Compound	Method	Remark	Result
Fm-3m K2O(110) on P4mm BaTiO3(110), fit 3	r2SCAN+rVV10	-	work of separation W_sep 0.760 J/m2; minimum atom–atom distance between film and substrate 2.40 angstrom; interface dipole barrier -1.15 eV
Fm-3m Au(111) on P4/nmm Ba2OTe(001)	r2SCAN+rVV10	-	minimum atom–atom distance between film and substrate 2.90 angstrom; interface dipole barrier 2.22 eV
CF on HfSe3	r2SCAN+rVV10	-	interlayer binding energy per unit area 13.9 meV/Å²; van der Waals gap 3.15 angstrom
junction between Sr0.5Ca0.5Zr0.75Sn0.25O3 and BaxSr1−xHfO3 (x = 0.5), strained to SrHf0.75Ti0.25O3 (001)	a dielectric-dependent hybrid + SOC	this method failed a lab check: barrier for electrons	ΔEc (Ba0.5Sr0.5HfO3 relative to Sr0.5Ca0.5Zr0.75Sn0.25O3) -0.307 eV
Si0.03125Ge0.96875/MgS on Si0.03125Ge0.96875(110)	HSE06 + SOC	this method failed a lab check: barrier for electrons	ΔEc (MgS relative to Si0.03125Ge0.96875) 0.483 eV
junction between In0.8125Ga0.1875As0.875P0.125 and GaAs1−xPx (x = 0.25), strained to AlP0.5625Sb0.4375 (001)	HSE06 + SOC	-	ΔEc (GaAs0.75P0.25 relative to In0.8125Ga0.1875As0.875P0.125) 0.529 eV; ΔEv (In0.8125Ga0.1875As0.875P0.125 relative to GaAs0.75P0.25) 0.0860 eV; calculated band gap Eg of In0.8125Ga0.1875As0.875P0.125 0.559 eV; calculated band gap Eg of GaAs0.75P0.25 1.17 eV
trigonal GeO2(10-11)/CuAlTe2(110) stack	r2SCAN+rVV10 with HSE06 band edges	-	ΔEv (GeO2 relative to CuAlTe2) -3.59 eV; ΔEc (GeO2 relative to CuAlTe2) -0.270 eV
I4/mmm In(101) on P6/mmm HfB2(10-11), fit 2	r2SCAN+rVV10	-	work of separation W_sep 1.88 J/m2; minimum atom–atom distance between film and substrate 2.37 angstrom; Φ(In) − Φ(HfB2) -0.405 eV